First-principles data

reaction Rh(cod)(Cp)* → Rh(Cp)* + cod* on Rh(111) precovered with 10.2 H per nm², 1.57 nm² cell, cod: 1,5-cyclooctadiene | r2SCAN+rVV10//rev-vdW-DF2 (remark: the same calculation in rev-vdW-DF2 missed its lab check on clean surfaces' barriers; DFT didn't follow the whole path; the slab's lower magnetic state isn't used; the clean surface's value is doubtful) | ΔΔE_TS (covered − clean, each vs. gas phase) 0.06 eV
reaction Ru(EtCp)2* → Ru(EtCp)* + (EtCp)* on Ru(0001) precovered with 7.5 CO per nm², slab area 1.59 × 10⁻¹⁴ cm² per cell | r2SCAN+rVV10//rev-vdW-DF2 (remark: the same calculation in rev-vdW-DF2 missed its lab check on clean surfaces' barriers; the clean surface's value is doubtful; DFT didn't follow the whole path) | ΔΔE_TS (covered − clean, each vs. gas phase) -0.82 eV
reaction Ni(iPr-amd)2* → Ni(CH3CH(CH3)NC(CH3)NC(CH3)CH3)(iPr-amd)* + H* on Al/Ni-terminated NiAl(110) precovered with 21.9 Ni per nm², 1.64 nm² cell, iPr-amd: N,N'-diisopropylacetamidinate | RPBE//rev-vdW-DF2 (remark: may include the slab's own magnetism; the program warned about an electronic state; the clean surface was searched harder than the layer; it binds differently on the clean surface) | ΔΔE_TS (covered − clean, each vs. gas phase) -2.09 eV
decomposition of adsorbed (CH3)2NNH2 to adsorbed N(CH3)2 and adsorbed NH2 on Mo(110) with 10.7 preadsorbed O atoms per nm², slab area 1.12 × 10⁻¹⁴ cm² per cell | rev-vdW-DF2 (remark: this method missed its lab check on clean surfaces' barriers; the layer has a lower arrangement that the search missed) | ΔΔE_TS (covered − clean, each vs. gas phase) 0.22 eV